Computed values

## non-crystalline Ga-Zn oxide of metal composition Ga:Zn = 1:1, O atom (bonded to 2 Ga and 1 Zn; 3.72 Å from the defect) at interstitial H (charge +1; as a hydroxyl; nearest metals Ga at 2.4 Å, Zn at 2.6 Å, Ga at 3.2 Å, Zn at 3.4 Å and Zn at 3.6 Å)
r2SCAN meta-GGA results
remark: such values missed their lab check; a learned potential made the glass; includes a lasting rearrangement of the glass
C_Q (e²qQ/h) of ¹⁷O: 5.43 MHz
electric field gradient asymmetry parameter: 0.25